At the HSE06+D3(BJ)//r2SCAN+rVV10 level, a cluster of 6 Cu atoms on Si(100)-(2×1) whose dimers each bear one NH2 group and one H atom, with the NH2 groups confined to one side of the row (lowest form found, unreacted with the surface) (remark: the same calculation in r2SCAN+rVV10 missed its lab check; an atom lies within the surface; a larger cell may hold a lower, longer shape; rests on an intact structure that is metastable against reacting with the surface) shows an E_bind per atom, free-atom reference (positive = stable) of 2.55 eV and a fragmentation energy into adsorbed clusters of 4 and 2 atoms of 1.04 eV.